* monoclinic SnAl$_{2}$ZnN$_{4}$ [Pm, No. 6]: GGA-PBE conduction-band effective mass 0.17 m_0
* CdH2O2, sheet: MS2 (remark: doubtful) hole conductivity effective mass (directional harmonic mean) 1.257 m_0
* KBiHf2O6 [P4/mmm]: HSE03 calculated band gap 3.24 eV
* tetragonal ordered Mg$_{0.5}$Cd$_{0.25}$Zn$_{0.25}$O [P4/mmm, No. 123]: GGA-PBEsol (remark: without LO-TO splitting) maximum zone-center phonon frequency (no LO-TO splitting) 563 cm-1